Simulation summary

DFT (PBEsol) predicts that Ba substituting for Sr (3-fold site) in Sr5Pd2In (Fmmm) (1 in 20) has a density of electronic states g(E) within roughly 0.4 eV on either side of the Fermi level of 0.585 states/eV per atom.
DFT (PBEsol) gives a neutral Sc antisite on the Zr site in Sc$_{3}$Zr$_{3}$FeBi$_{2}$ (No. 189) (27-atom cell) a density of electronic states g(E) within roughly 0.4 eV on either side of the Fermi level of 1.128 states/eV per atom.
HSE06 hybrid DFT predicts that a La atom occupying a Ti lattice site in dititanium carbide (No. 227) (1 in 32) has a density of electronic states g(E) within roughly 0.4 eV on either side of the Fermi level of 0.344 states/eV per atom.
DFT (PBEsol) gives an As atom occupying an Al lattice site (site 2 of 2) in Al$_{4}$Zr$_{2}$C$_{5}$ (No. 166) (1 in 12) a density of electronic states g(E) within roughly 0.4 eV on either side of the Fermi level of 0.115 states/eV per atom.
r2SCAN meta-GGA predicts that FePd$_{9}$Sn$_{2}$ (No. 123) has a density of electronic states g(E) within roughly 0.4 eV on either side of the Fermi level of 0.529 states/eV per atom, a degree of spin polarisation around E$_{F}$ of -16.57 % and a largest on-site spin moment of 3.553 μ_B.
vdW-DF-C09 predicts that Hf$_{6}$ZrNbN$_{8}$ (No. 156) has a density of electronic states g(E) within roughly 0.4 eV on either side of the Fermi level of 0.261 states/eV per atom.
r2SCAN meta-GGA gives a neutral Ag antisite on the Au site (5-fold site) in La$_{2}$Au$_{3}$AgSi$_{4}$ (No. 115) (30-atom cell) a density of electronic states g(E) within roughly 0.4 eV on either side of the Fermi level of 0.311 states/eV per atom.
MS1 predicts that La$_{2}$PtAl$_{6}$Si$_{4}$ (No. 166) has a density of electronic states g(E) within roughly 0.4 eV on either side of the Fermi level of 0.268 states/eV per atom.
vdW-DF-cx predicts that a neutral missing Al atom in Sr$_{2}$Au$_{2}$Al (No. 12) (30-atom cell) has a density of electronic states g(E) within roughly 0.4 eV on either side of the Fermi level of 0.603 states/eV per atom.
v2-sregTM predicts that an Ir atom occupying a Rh lattice site in MgRh$_{2}$ (No. 227) (1 in 16) has a density of electronic states g(E) within roughly 0.4 eV on either side of the Fermi level of 0.969 states/eV per atom.
BEEF-vdW gives a Ta atom occupying a Nb lattice site in Nb$_{2}$Cr$_{3}$Si (No. 194) (25% Ta) a density of electronic states g(E) within roughly 0.4 eV on either side of the Fermi level of 0.616 states/eV per atom.
r2SCAN meta-GGA predicts that a P atom occupying a Se lattice site (6-fold site) in Y$_{4}$Se$_{3}$O$_{2}$ (No. 12) (1 in 9) has a density of electronic states g(E) within roughly 0.4 eV on either side of the Fermi level of 0.265 states/eV per atom.
DFT (PBEsol) predicts that a neutral Ag vacancy in AgSn5 (Fmmm) (24-atom cell) has a density of electronic states g(E) within roughly 0.4 eV on either side of the Fermi level of 0.467 states/eV per atom.
r2SCAN meta-GGA gives P-Ti$_{3}$AlC a density of electronic states g(E) within roughly 0.4 eV on either side of the Fermi level of 0.647 states/eV per atom.
DFT-LDA gives a neutral Si vacancy (site 4 of 5) in Sn3Si5 (P3m1) (32-atom cell) (remark: doubtful) a density of electronic states g(E) within roughly 0.4 eV on either side of the Fermi level of 0.245 states/eV per atom.
HSE06 hybrid DFT gives Pd$_{6}$Sn$_{2}$Te (No. 189) a density of electronic states g(E) within roughly 0.4 eV on either side of the Fermi level of 0.299 states/eV per atom.
r2SCAN meta-GGA predicts that CaScSb (P4/nmm) has a density of electronic states g(E) within roughly 0.4 eV on either side of the Fermi level of 0.815 states/eV per atom.
DFT (PBEsol) gives a Sn atom occupying an Al lattice site (next to 8 Al and 4 Ti) in TiTaAl$_{4}$ (No. 119) (1 in 16) a density of electronic states g(E) within roughly 0.4 eV on either side of the Fermi level of 0.515 states/eV per atom.
HSEsol gives a neutral interstitial B atom in Pt$_{2}$Cu$_{3}$ (No. 12) (30-atom cell) a density of electronic states g(E) within roughly 0.4 eV on either side of the Fermi level of 0.322 states/eV per atom.
HSE06 hybrid DFT gives neutral interstitial Mn in Mn$_{4}$FeGe$_{3}$ (No. 162) (32-atom cell) a density of electronic states g(E) within roughly 0.4 eV on either side of the Fermi level of 0.355 states/eV per atom, a degree of spin polarisation around E$_{F}$ of -33.18 %, a net spin magnetisation per cell of 67.36 μ_B and a largest on-site spin moment of 3.814 μ_B.
HSE12s gives a neutral Sn vacancy (site 5 of 5) in Sn5Si2Ge7 (R3m) (42-atom cell) (remark: doubtful: a label or description may not fit the structure that was computed) a density of electronic states g(E) within roughly 0.4 eV on either side of the Fermi level of 0.167 states/eV per atom.
HSE12s predicts that NbPdSi (No. 62) has a density of electronic states g(E) within roughly 0.4 eV on either side of the Fermi level of 0.438 states/eV per atom.
HSE06 hybrid DFT gives MnAu$_{8}$Cu$_{2}$ (No. 12) a density of electronic states g(E) within roughly 0.4 eV on either side of the Fermi level of 0.229 states/eV per atom, a degree of spin polarisation around E$_{F}$ of -1.69 % and a largest on-site spin moment of 4.496 μ_B.
TM predicts that neutral interstitial Sr in BaSr$_{5}$Mg$_{4}$ (No. 123) (40-atom cell) has a density of electronic states g(E) within roughly 0.4 eV on either side of the Fermi level of 1.048 states/eV per atom.